Computed values

| Crystal | Theory | Remark | Lowest hopping diffusion barrier [eV] |
|---|---|---|---|
| single H atom adsorbed on the bare Ta-terminated θ-TaN(0001) surface | rev-vdW-DF2 | the same calculation in r2SCAN+rVV10 missed its lab check on barriers | 0.350 |
| a single Zr adatom on bare Si(100), with buckled dimers (p(2×2)) | HSE06//r2SCAN+rVV10 | the same calculation in r2SCAN+rVV10 missed its lab check on barriers; the program warned about an electronic state; assumes that the spin changes freely along the path | 1.877 |